First-principles data

Sc migration by the vacancy mechanism in Ti2AlN (P63/mmc) (on Al's site, paired with a vacancy of Al) was studied in r2SCAN meta-GGA, where its magnetic moment of Sc (in the lowest state) equals 0 μB, its relaxation volume (in the lowest state) equals 6.9 Å³, its shortest Sc-Ti distance (in the lowest state) equals 2.87 Å and its shortest Sc-Al distance (in the lowest state) equals 2.98 Å. Within r2SCAN meta-GGA, vacancy-assisted scandium migration in tetragonal titanium trialuminide (I4/mmm, No. 139) (on Al's site, paired with a vacancy of Al) is found to have a magnetic moment of Sc (at the transition state) of 0.23 μB, a relaxation volume (at the transition state) of 7.8 Å³, a shortest Sc-Al distance (at the transition state) of 2.75 Å and a shortest Sc-Ti distance (at the transition state) of 2.83 Å.